DFT-PBE run on CdZn2S2Te in Imm2 finished: lowest optical phonon at the zone centre (negative if imaginary) = 47.23 cm⁻¹
MACE-MPA-0 (machine-learned potential) run on RbKPb2I6 in P4/mmm finished: lowest optical phonon at the zone centre (negative if imaginary) = -47.25 cm⁻¹
MACE-MPA-0 (machine-learned potential) run on AgInPb2 in P-6m2 finished: lowest optical phonon at the zone centre (negative if imaginary) = 28.75 cm⁻¹
PET-OMAD-S (machine-learned potential) run on WCu in P4/mmm, biaxial ε∥ = -2%, (001) plane finished: lowest optical phonon at the zone centre (negative if imaginary) = 141.4 cm⁻¹
rigid-ion Morse (force field) run on ordered Ge0.5Si0.5O2 in F-43m, P = 5 GPa finished: lowest optical phonon at the zone centre (negative if imaginary) = -104.3 cm⁻¹
CHGNet 0.3.0 (machine-learned potential) run on ordered In0.5Ga0.5P in R3m, at the lattice parameters of InGaAs2 finished: lowest optical phonon at the zone centre (negative if imaginary) = 51.55 cm⁻¹
DFT-PBE run on Al4P3N in P-43m finished: lowest optical phonon at the zone centre (negative if imaginary) = 154.6 cm⁻¹
MACE-MPA-0 (machine-learned potential) run on GaSe, sheet finished: lowest optical phonon at the zone centre (negative if imaginary) = 56.84 cm⁻¹
SevenNet-l3i5 (machine-learned potential) run on CuInF4 in Cmmm finished: lowest optical phonon at the zone centre (negative if imaginary) = 45.78 cm⁻¹
CHGNet 0.3.0 (machine-learned potential) run on GeSi5 in Imm2, +1% [001] uniaxial strain finished: lowest optical phonon at the zone centre (negative if imaginary) = 117.3 cm⁻¹
DFT-r2SCAN run on CoAl2 in P-3m1 finished: lowest optical phonon at the zone centre (negative if imaginary) = 177.9 cm⁻¹
DFT-PBE run on PtS in P42/mmc, -0.75% biaxial strain in the (001) plane finished: lowest optical phonon at the zone centre (negative if imaginary) = 104.5 cm⁻¹
MACE-MPA-0+D3(BJ) (machine-learned potential) run on InGa5As6 in P3m1 finished: lowest optical phonon at the zone centre (negative if imaginary) = 31.72 cm⁻¹
PET-MAD-S 1.6+D3(BJ) (machine-learned potential) run on Al5P3Sb2 in R3m finished: lowest optical phonon at the zone centre (negative if imaginary) = 43.00 cm⁻¹
CHGNet 0.3.0 (machine-learned potential) run on half-Heusler LuPtSb in F-43m finished: lowest optical phonon at the zone centre (negative if imaginary) = 86.05 cm⁻¹
DFT-r2SCAN run on trigonal Cs3Sb2Br9 in P-3m1 finished: lowest optical phonon at the zone centre (negative if imaginary) = 20.63 cm⁻¹
PBE+D3(BJ) run on Cs3BrI2 in C2/m finished: lowest optical phonon at the zone centre (negative if imaginary) = 36.17 cm⁻¹
DFT-PBEsol run on ordered InSe0.25S0.75 in Pm finished: lowest optical phonon at the zone centre (negative if imaginary) = 37.45 cm⁻¹
DFT-PBE run on WPBr, sheet finished: lowest optical phonon at the zone centre (negative if imaginary) = 130.1 cm⁻¹
PET-MAD-S 1.6 (machine-learned potential) run on Ba3S2Se in P-6m2 finished: lowest optical phonon at the zone centre (negative if imaginary) = 52.63 cm⁻¹
DFT-r2SCAN run on YSc2InN4 in I4/mmm, +6.75% [110]/[001] shear strain (remark: doubtful: two programs disagree under PBEsol) finished: lowest optical phonon at the zone centre (negative if imaginary) = 123.6 cm⁻¹
GFN1-xTB (tight binding) run on fluorite-type CoSi2, under biaxial strain of +1.6% in the (110) plane, other dimensions fixed finished: lowest optical phonon at the zone centre (negative if imaginary) = 271.1 cm⁻¹
DFT-PBE run on InGaAlSb3 in P3m1, biaxial ε∥ = +1%, (0001) plane finished: lowest optical phonon at the zone centre (negative if imaginary) = 34.64 cm⁻¹
DFT-PBEsol run on LaY2LuO6 in Pm finished: lowest optical phonon at the zone centre (negative if imaginary) = 80.87 cm⁻¹
MACE-MPA-0 (machine-learned potential) run on SnSi5C6 in P3m1 finished: lowest optical phonon at the zone centre (negative if imaginary) = 82.73 cm⁻¹
MACE-MPA-0 (machine-learned potential) run on ordered Sn0.5Ge0.25Si0.25 in P-4m2, under biaxial strain of +1% in the (001) plane, other dimensions fixed finished: lowest optical phonon at the zone centre (negative if imaginary) = 66.24 cm⁻¹
DFT-PBEsol run on AuIn2 in Fm-3m finished: lowest optical phonon at the zone centre (negative if imaginary) = 120.2 cm⁻¹
DFT-PBEsol run on PbGeC2 in P-4m2, +1% [110] uniaxial strain finished: lowest optical phonon at the zone centre (negative if imaginary) = 134.6 cm⁻¹
GFN1-xTB (tight binding) run on PbSe, sheet finished: lowest optical phonon at the zone centre (negative if imaginary) = 42.68 cm⁻¹
GFN1-xTB (tight binding) run on ordered Si0.5Ge0.5 in P-6m2, biaxial ε∥ = -1%, (10-10) plane finished: lowest optical phonon at the zone centre (negative if imaginary) = 59.70 cm⁻¹
PET-OMat-S (machine-learned potential) run on TaGe2Sb in R3m (remark: doubtful: it relaxed to a cell whose proportions differ from the given one's by over 8%) finished: lowest optical phonon at the zone centre (negative if imaginary) = 76.18 cm⁻¹
PET-OMat-S (machine-learned potential) run on TiWO5 in Amm2 finished: lowest optical phonon at the zone centre (negative if imaginary) = -364.5 cm⁻¹